DFT results

- CaMgO₂ in P4/nmm: r2SCAN-L volume 13 A^3/atom
- TeW₃ in Pm3̄n: SevenNet-l3i5 (machine-learned potential) volume 17 A^3/atom